Simulation summary

When an oxygen dopant on a nitrogen site neighboring a silicon dopant on a boron site in hexagonal BN (at the measured lattice, charge -1, spin 1/2, about C1 symmetry, nucleus: B with 3 N at 1.42 to 1.46 Å, 2.58 Å from the atom with the most spin) is calculated with HSE (remark: this charge is never the stable one; in a test radical the isotropic part was over 25% off the all-electron value), the isotropic ¹¹B hyperfine coupling constant is 7.19 MHz and the dipolar hyperfine coupling T of ¹¹B (A∥ = a_iso + 2T) is 0.71 MHz.